crystal  space group  case  functional  remark  formation energy E_f [eV]
Cd2SnS2Se  P3m1  neutral Se-on-S antisite (next to 6 Cd), 24-atom cell, from the pure elements  vdW-DF2  doubtful: it includes the strain energy of another functional's geometry  0.57
CoAgCu  C2/m  neutral Cu antisite on the Co site (Cu_Co), 36 atoms per supercell, pure elements as reference  BEEF-vdW  doubtful: it includes the strain energy of another functional's geometry  -0.14
Hf₅Ga₂N₃  R3̄m  neutral Hf-site vacancy (V_Hf) (site 1 of 3), 40 atoms per supercell, pure elements as reference  MACE-MPA-0 (machine-learned potential)  -  2.90
Sb₄Se₃  R3̄m  neutral Se-site vacancy (V_Se) (6-fold site), 28-site supercell, μ_Sb at the Sb-rich limit  r²SCAN+D3(BJ)  -  1.55
YI₃  -  neutral I-site vacancy (V_I) (2-fold site) in a sheet, 32-site supercell, μ_I at the I-rich limit  DFT-PBEsol  -  3.06
Sr₂Pt₄Ga₃Sb  P4̄m2  neutral Sb antisite on the Ga site (Sb_Ga) (4-fold site), 30 atoms per supercell, pure elements as reference  DFT-r2SCAN  -  0.58
HfZrNbS₆  -  neutral Hf-site vacancy (V_Hf) in a sheet, 36 atoms per supercell, pure elements as reference  MACE-MPA-0 (machine-learned potential)  -  6.27
Cd₂OTe  I4̄2d  neutral O-site vacancy (V_O), 32 atoms per supercell, pure elements as reference  DFT-HSE06  doubtful: it includes the strain energy of another functional's geometry  2.81
SrMgNiGa  R3m  neutral Ga-on-Ni antisite, 32-atom cell, from the pure elements  DFT-r2SCAN  -  -0.32
Sr₂AgAuO₄  C2/m  neutral F interstitial defect (Fᵢ), 24 atoms per supercell, pure elements as reference  SevenNet-l3i5 (machine-learned potential)  -  -1.68
Co₃Se₄O₁₀Cl₂  C2/m  neutral Se-site vacancy (V_Se), 38 atoms per supercell, pure elements as reference  BEEF-vdW  doubtful: it includes the strain energy of another functional's geometry  2.51
Ti4AlSnC2  P-6m2  neutral Ti-on-Sn antisite, 32-atom cell, from the pure elements  MACE-MPA-0 (machine-learned potential)  -  0.69
Na₂HOBr  P2₁/m  neutral Li interstitial defect (Liᵢ), 30 atoms per supercell, pure elements as reference  TM  doubtful: it includes the strain energy of another functional's geometry  1.17
CdSnO₂  Pmm2  neutral Cd-site vacancy (V_Cd) (site 1 of 2), 24 atoms per supercell, pure elements as reference  r²SCAN+rVV10  doubtful: it includes the strain energy of another functional's geometry  2.66
Pb8S3Se3Te2  Pm  neutral Pb vacancy (site 3 of 8), 32-atom cell, from the pure elements  SevenNet-l3i5 (machine-learned potential)  -  1.20
Sc₃In₅  Cmmm  neutral Sc antisite on the In site (Sc_In) (site 3 of 3), 32-site supercell, μ_Sc at the Sc-rich limit  DFT-r2SCAN  -  -0.36
Co₂PtCu₄Al₃  P3m1  neutral Pt antisite on the Al site (Pt_Al) (11-fold site), 30 atoms per supercell, pure elements as reference  DFT-PBEsol  -  -0.46
Y₃NiZn₂Al₃  P6̄2m  neutral He interstitial defect (Heᵢ), 27 atoms per supercell, pure elements as reference  DFT-PBEsol  -  2.00
ZnV₂O₆  Amm2  neutral He interstitial defect (Heᵢ), 36 atoms per supercell, pure elements as reference  DFT-PBEsol  -  0.09
ordered ZrCuGe₀.₅Si₀.₅P  P4̄m2  neutral Ge antisite on the Si site (Ge_Si), 32 atoms per supercell, pure elements as reference  DFT-PBEsol  -  0.14
CoIn₆  P4/mmm  neutral Co-site vacancy (V_Co), 28-site supercell, μ_In at the In-rich limit  BEEF-vdW  doubtful: it includes the strain energy of another functional's geometry  0.45
SrBiNO₅  P1  neutral O-site vacancy (V_O) (site 5 of 6), 32 atoms per supercell, pure elements as reference  WC  doubtful: it includes the strain energy of another functional's geometry  3.73
ordered Ga₀.₅Al₀.₅As₀.₅Sb₀.₅  P3m1  neutral As antisite on the Sb site (As_Sb), 36 atoms per supercell, pure elements as reference  PET-OMat-S (machine-learned potential)  -  -0.66
NbMn4In  F-43m  neutral In-on-Nb antisite, 24-atom cell, from the pure elements  DFT-r2SCAN  -  0.27